{"compound": "cyclo[C(CH3)CH(SiI)CHCHCH]/ScSi(010), Sc/Si termination, axes c < a < b", "method": "rev-vdW-DF2", "remark": "an adsorbate has partly split; some starts fell apart, so it may be short-lived", "minimum adsorbate–surface C–Sc distance [Å]": 2.34, "minimum adsorbate–surface H–Sc distance [Å]": 2.20, "minimum adsorbate–surface Si–Sc distance [Å]": 3.04, "minimum adsorbate–surface I–Sc distance [Å]": 2.99, "length of the longest C-C bond within the adsorbed species [Å]": 1.50, "C–H bond length in the adsorbate [Å]": 1.20}